Sr3Ta2ZrO9 (space group P-3m1)
functional: HSE06
ΔH_f: -3.06 eV per atom

Al2SnGeP4 (space group No. 42)
functional: HSE06
remark: doubtful: it includes the strain energy of another functional's geometry
ΔH_f: -0.20 eV per atom

ZnPt5 (space group No. 123)
functional: PBEsol
ΔH_f: -0.19 eV per atom

BaAg2Ga3 (space group P6/mmm)
functional: AM05
remark: doubtful: it includes the strain energy of another functional's geometry
ΔH_f: -0.29 eV per atom